DFT results

monoclinic MnCl2 (space group Cm, monoclinic) was studied in GGA-PBE, where its density equals 2.87 g/cm³, its energy above the convex hull of competing phases equals 35 meV/atom and its E_coh equals 3.33 eV/atom. When MnCl2 (R-3m) is measured, the density is 2.98 g/cm³ (given as specific gravity) and the cohesive energy is 3.5 eV per atom (heats of formation). MnMoCl6 (space group R-3) was studied in r2SCAN+U, where its density equals 3.24 g/cm³ and its energy above the convex hull of competing phases equals 45 meV/atom.